Computed values

We ran ωB97X-D3(BJ) on the bimolecular gas-phase exchange In(CH$_{3}$)F$_{2}$ + Al(CH$_{3}$)$_{3}$ → In(CH$_{3}$)$_{2}$F + Al(CH$_{3}$)$_{2}$F and found that its d(In–C) of the new bond in the first product is 2.12 Å, its Mayer bond order between the newly bonded In and C atoms in the first product is 1.06, its Hirshfeld charge of In in the first product is 0.68 e, its length of the newly formed Al–F bond in the second product is 1.67 Å, its MBO(Al–F) for the new bond in the second product is 1.06 and its Hirshfeld charge on Al in the second product is 0.65 e.
We ran hybrid DFT (HSE06) on the O vacancy neighboring P substituting for Si in hafnon (HfSiO$_{4}$) (charge 0, spin 1/2, about Cs symmetry, nucleus: Hf with 7 O at 2.11 to 2.26 Å, with the most spin) (remark: this charge is never the stable one) and found that its atomic spin population (Voronoi partitioning) is 0.357 electrons, its local s-channel spin population (PAW-sphere projection) is 0.005 electrons, its PAW-sphere p spin population of the atom is 0.006 electrons and its d-orbital spin population in the atom's PAW sphere is 0.276 electrons.
We ran r²SCAN on r²SCAN+rVV10 geometries on a surface Ge atom (bonded to 3 Ge, and to Cl of the adsorbate; 0.6 Å below the adsorbate-free surface's top heavy atom; one of 3 alike) beside reacted GeCl4 (split into Cl2Ge (on Ge) and 2 × Cl (on Ge)) on bare Ge(100), with buckled dimers (p(2×2)) (coverage 0.78 per nm²) (remark: other products may be lower) and found that its atoms-in-molecules (AIM) charge on Ge in the ground state is 0.27 e, its q$_{Bader}$(Ge) with the core hole (hole charge included) is 0.00 e and its range of initial-state Ge 3d5/2 core-level shifts among like atoms (max − min) is 0.08 eV.
When vacancy-mediated Sn diffusion in titanium nitride (TiN) (space group Fm-3m, No. 225) (substitutional on the N site, paired with V_N) is calculated with DFT (r2SCAN), the Q$_{B}$(Sn, TS) from Bader charge analysis is -0.77 e, the local magnetic moment on Sn in the transition state is 0 μB, the V$_{rel}$ (saddle point) is 26.9 Å^3, the minimum Sn-Ti distance at the transition state is 2.36 Å and the minimum Sn-N distance at the transition state is 2.43 Å.
When Sn substituting for Si neighboring Al substituting for Si in alpha-quartz SiO$_{2}$ (space group P3$_{2}$21, No. 154) (charge 0, spin 1/2, about C1 symmetry, nucleus: O with 1 Al at 1.82 Å and 1 Sn at 1.98 Å, with the most spin) is calculated with hybrid DFT (HSE06) (remark: HSE06, which gave the structure, may spread the hole too far), the principal component of A(¹⁷O) with the smallest absolute value is 69.9 MHz, the ¹⁷O A-tensor eigenvalue of intermediate magnitude is 74.2 MHz, the ¹⁷O principal hyperfine coupling constant (largest in magnitude) is -268 MHz and the core spin-polarisation contribution to A$_{iso}$(¹⁷O) is 97.0 MHz.
When SrZrO$_{3}$ (perovskite, 8 f.u.) with Zr-for-Sr substitution (×1) and Sr vacancy (×1) (lowest-energy supercell configuration found, free of stress, orthorhombic Pmm2, pseudocubic cell edges a ≤ b ≤ c) is calculated with r²SCAN+rVV10 (remark: not checked against measurements; includes local shifts around the defects), the polar displacement parallel to a averaged over zirconium sites is 0.000 Å, the mean Zr polar displacement along the b axis is 0.000 Å and the mean Zr polar displacement along the c axis is 0.102 Å.
We ran r²SCAN+rVV10 on the reaction Al* + F* + SiI4(g) → AlI* + SiFI3(g) at a top Al atom (originally bonded to 3 F and 3 O) on fluorinated α-Al$_{2}$O$_{3}$(0001), θ(F) = 10.2 nm⁻² (rebuilt surface structure, A$_{cell}$ = 1.37 nm²) (remark: not checked against measurements; the surface has many rebuilt forms, and lower ones may exist) and found that its ligand uptake energy (negative = exothermic) is -0.56 eV.
When the reaction PH3(g) → PH2* + H* (dissociative adsorption) at the two atoms of one dimer (bare As and bare As) on clean GaAs(001)-β2(2×4) (the dimer is a top one, 2.55 nm² cell) is calculated with ωB97M-V//r²SCAN+rVV10 (remark: r2SCAN+rVV10 missed its lab check on barriers), the ΔE‡ (largest minimum-to-saddle-point energy rise) is 1.84 eV.
When a Zn atom (bonded to 4 O; 2.88 Å from the defect) at interstitial H (charge -1; as a hydroxyl; nearest metals Zn at 2.3 Å, Ga at 2.4 Å, Zn at 2.9 Å, Ga at 2.9 Å and Ga at 3.1 Å) in amorphous Ga-Zn mixed oxide with a molar Ga-to-Zn ratio of 2:1 is calculated with DFT (r2SCAN) (remark: not checked against measurements; a learned potential made the glass; metals trap two of the electrons; includes a lasting rearrangement of the glass; without the cell's charged background, about 0.2 eV higher per unit of positive charge; with the core hole its sign may differ), the Zn 1s binding energy shift without final-state effects, relative to the Zn average in the defect-free film is 0.26 eV and the initial-state zinc 1s core-electron binding energy minus that of the same atom without the defect is -0.32 eV.
When a primary knock-on antimony atom in Sb$_{2}$Te$_{3}$ (tetradymite structure, PKA bonded to 6 Te, 140-atom supercell at 0 K, r2SCAN+rVV10 lattice, recoil along [-0.38 -0.62 1 0.15], 31° from the nearest bond direction, impact parameter 1.5 Å with the Te atom 2.6 Å ahead, single trajectory at 7.57 eV recoil energy) is calculated with RPBE on r²SCAN geometries (remark: not checked against measurements), the max. PE over trajectory frames (perfect lattice taken as zero) is 5.53 eV.
We ran DFT (PBEsol) on the band of the Al-C stretch of CH3 bonded to Al (mixed with the motion of the slab's own bonds; one mode per cell) at the reacting site after the step AlMe2* → AlMe* + Me* (earlier: AlMe3 monomer dissociates at its bond to Me) on clean amorphous InGaZnO$_{4}$ surface (1.2 nm² supercell) (remark: not checked against measurements; one small patch, and a learned potential made the glass; the product may have lower forms; rough, from few k-points) and found that its I$_{IR}$ per cell (in-plane, x + y) is 140 km/mol.
When a freestanding Hf$_{0.5}$Zr$_{0.5}$O$_{2}$ membrane with (100) faces and 6 cation layers, derived from the antipolar orthorhombic Pbca polymorph (1 NH$_{3}$ adsorbed on each side of the slab per 27 Å² cell, Hf and Zr on alternating planes, indexed to a 10.0 × 5.2 × 5.1 Å bulk cell) is calculated with r²SCAN+rVV10 (remark: not checked against measurements), the γ$_{surf}$ (mean of both faces, relative to the crystal and free NH3 at 0 K) is 1.2 J m-2, the energy with respect to the bulk monoclinic (P21/c) phase and isolated NH$_{3}$ at 0 K is 359.8 meV per cation and the bulk energy difference ΔE, parent phase minus monoclinic (P21/c) phase is 21.6 meV per cation.
We ran r²SCAN molecular dynamics on the recoil ejection of NH from the surface of AlN(10-10), with one OH on each top Al and one H on each top N (kick along the outward normal to the group NH as a whole, which has 3 N-Al bonds to the surface and whose N lies 2.25 Å below the highest atom, 0.93 nm² cell at 0 K, one trajectory after a recoil of 10.84 eV) and found that its magnetic moment summed over the atomic spheres of the NH at 95.75 fs is 1.24 μB, its magnetic moment summed over the atomic spheres of the NH at 124.25 fs is 1.26 μB and its magnetic moment summed over the atomic spheres of the NH at 145.25 fs is 1.26 μB.
We ran rev-vdW-DF2 on solid Fe2(iPr-amd)4 (molecular crystal, space group C2/c, 2 formula units per primitive cell) and found that its average Fe–N bond length is 2.077 Å, its smallest intermolecular H–H separation is 2.10 Å, its smallest intermolecular C–H separation is 2.91 Å and its smallest intermolecular C–C separation is 3.62 Å.
We ran DFT (r2SCAN) on an extra Cd atom in porous organosilicate glass (SiCOH) with two methyl groups to three Si (Fermi level at mid-gap) (remark: not checked against measurements; the glass is a bond-switching model; no lower charge was tried) and found that its q of the most stable charge state is 0.00 e.
When vanadium substituting for Si neighboring Cl substituting for C in 4H-SiC (4H polytype, charge -1, spin 3/2, on the hexagonal site of C and the hexagonal site of Si, about Cs symmetry, nucleus: V with 3 C at 1.99 to 2.00 Å and 1 Cl at 2.34 Å, part of the defect and with the most spin) is calculated with PBEsol on HSE06 geometries (remark: transition-metal guests' couplings missed their lab check; the orbital term is left out, and may be large), the ⁵¹V isotropic HFCC is 61.2 MHz and the vanadium-51 axial hyperfine parameter b (with A∥ = a + 2b) is 37.5 MHz.
When a surface O atom (bonded to H and 2 Hf; 0.1 Å above the adsorbate-free surface's top heavy atom) beside reacted H2Se (split into HSe (on Hf) and H (on O)) on clean (-111)-oriented monoclinic HfO$_{2}$ surface (adsorbed at an areal density of 0.76/nm²) is calculated with r²SCAN ΔSCF on r²SCAN+rVV10 geometries (remark: its lab check passed, but had no case like this; other products may be lower), the O 1s core-level binding energy (CLBE, from the surface's pre-adsorption vacuum level, aligned to one measured peak) is 536.97 eV, the O 1s relative binding energy (substrate line set to zero) is 1.49 eV, the initial-state O 1s chemical shift referenced to the substrate signal is 0.32 eV and the relaxation contribution to the O 1s chemical shift with respect to the substrate peak is 1.17 eV.
We ran rev-vdW-DF2 on the reaction Ru(acac)3* + O* → Ru(CH3C(O)CHC(CH2)O)(acac)2* + OH* on Ru(0001) precovered with 5.0 O per nm² (1.59 nm² cell, acac: acetylacetonate) and found that its d(C–H) at the transition state for the bond being cleaved is 1.41 Å, its forming H-O bond distance at the TS is 1.38 Å, its imaginary frequency of the transition state (magnitude, rigid slab) is 1485 cm-1 and its ZPE correction to the forward barrier is -0.10 eV.
We ran r²SCAN-D4/SMD//B3LYP-D4 on the wet-etch step in which aqueous H$_{2}$O$_{2}$ breaks the Ga-O bond of the Ga$_{2}$O$_{3}$ cluster model GaF$_{2}$(H$_{2}$O)-OGa(OH)$_{2}$(H$_{2}$O) while keeping its own O-O bond (3 additional explicit waters, etchant concentration 1 mol/L, via initial coordination of the entering group to the metal) (remark: this method missed its lab check; the metal has fewer neighbors than in many solids, so may react far more easily than its film; the metal may hold too few waters; ωB97M-V's barriers on metals are below measured ones; forms with a further bridge, which can be much lower, were left out) and found that its log10 k (Eyring, per bond, k in s⁻¹, 25 °C, 1 M etchant) is 6.1.
When the band of the rock of NH2 bonded to Si (2 modes per cell) at the reacting site before the step N-HfCl(NH2)2* + NH3 → N-Hf(NH2)3* + HCl (earlier: HfCl4 binds at N-H and loses Cl as HCl, then NH3 replaces the grafted group's Cl with NH2, releasing HCl (twice)) on β-Si$_{3}$N$_{4}$(0001) with 6.0 NH$_{2}$/nm² and 6.0 NH/nm² (1.5 nm² supercell) is calculated with r²SCAN+rVV10, the relative weight of the specified vibration in the band is 77 %.
When the recoil ejection of F from the surface of H-terminated Si$_{0.5}$Ge$_{0.5}$(100)-(2×1) (one H per dimer atom) after addition of 2.4 HF per nm² (F recoil perpendicular to and away from the surface, outermost site, 1 F–Si surface bond, cell area 1.22 nm², 0 K) is calculated with r²SCAN molecular dynamics (remark: not checked against measurements), the outward translational energy of desorbed F$_{3}$Si (estimated, 6.31 eV recoil) is 0.30 eV, the outward translational energy of desorbed F$_{3}$Si (estimated, 7.817 eV recoil) is 0.77 eV, the outward translational energy of desorbed F$_{3}$Si (estimated, 8.7 eV recoil) is 0.49 eV, the outward kinetic energy of escaped fluorine (estimated, 9.178 eV recoil) is 0.09 eV and the outward kinetic energy of escaped fluorine (estimated, 9.683 eV recoil) is 0.98 eV.
When an H atom (of a hydroxyl; nearest O at 0.970 and 2.29 Å; its O has In at 2.21 Å (which has 5 O), In at 2.24 Å (6 O), In at 2.25 Å (6 O)) at an O vacancy holding two H (charge +2; as one H on metal and a hydroxyl; the missing O was bonded to 3 In and 1 Ga; nearest metals In at 2.1 Å, Ga at 2.2 Å, In at 2.2 Å, In at 2.5 Å and In at 3.4 Å) in amorphous In-Ga mixed oxide with a molar In-to-Ga ratio of 3:1 is calculated with DFT (r2SCAN) (remark: such values missed their lab check, which had only other elements; a learned potential made the glass), the C_Q(²H) is 0.289 MHz and the quadrupole asymmetry parameter η is 0.03.
We ran HSE06 ΔSCF on r²SCAN geometries on the Ga vacancy neighboring Cd substituting for Ga in gallium phosphide (GaP) (charge -2, atom: P with 2 Ga at 2.39 to 2.40 Å, 1 P at 2.45 Å and 1 Cd at 2.76 Å, 1.7 Å from the defect) (remark: such values missed their lab check, which had only other elements; one k-point can split like atoms by about 0.3 eV) and found that its P 2p XPS chemical shift relative to the defect-free host is -0.27 eV.
We ran PBE0-D3(BJ)/SMD//B3LYP-D4 on the aqueous cleavage of the Si-Ge bond of Si(GeH3)(OH)2-GeH3 (a cluster model of SiGe) by HF2⁻ (1 further explicit water, etchant at 1 mol/L, associative path) (remark: this method missed its lab check; the change with temperature is unreliable; with so few waters the barrier may be far off; ωB97M-V's barriers for Ge and SiGe are far above those from measured etch rates) and found that its log10 k (Eyring, per bond, k in s⁻¹, 80 °C, 1 M etchant) is 3.8.